Computed values

hexagonal La2O3, O_i, charge -1, spin 1/2, about C2h symmetry, nucleus: La with 8 O at 2.39 to 2.83 Å, 2.69 Å from the atom with the most spin, mean of 2 alike
functional: r2SCAN on HSE06 geometries
remark: this charge is never the stable one; the isotropic part lacks core polarization
isotropic ¹³⁹La hyperfine coupling a: -15.8 MHz
axial ¹³⁹La hyperfine coupling b (A∥ = a + 2b): 2.87 MHz